First-principles data

| compound | symmetry | system | functional | remark | substitution energy E_sub [eV] |
|---|---|---|---|---|---|
| CoCuIn2 | P4/mmm, #123 | point defect Au_Cu, 1/8 substitution | PBEsol | - | -0.19 |
| Pd2SbSn4 | R-3m, #166 | point defect Ag_Pd, 1/8 substitution | PET-OMat-S (machine-learned potential) | - | 1.10 |
| H6RhY | R-3m, #166 | point defect Er_Y, 1/4 substitution | SCAN+rVV10 | doubtful: it includes the strain energy of another functional's geometry | -0.46 |
| Hf3Co2Cu | P4/mmm | Fe substituting for Cu, 1 in 4 | PBEsol | doubtful: the cells may be in different spin or electronic states, so their differences needn't come from the stated change | -0.31 |